First-principles data

Task: estimate the r2SCAN meta-GGA result for GdIr2B2 (Fddd).
Answer: magnetic moment 1.47 μ_B/atom

Task: estimate the r2SCAN+rVV10 result for Y(CN2)I (P21/m).
Answer: magnetic moment 0.00 μ_B/atom

Task: estimate the r2SCAN+rVV10 result for Rb3AlC8Cl6 (P1).
Answer: magnetic moment 0.00 μ_B/atom

Task: estimate the r2SCAN+rVV10 result for NaEuCl3 (Cmcm) (remark: the magnetic order is undecided).
Answer: magnetic moment 1.40 μ_B/atom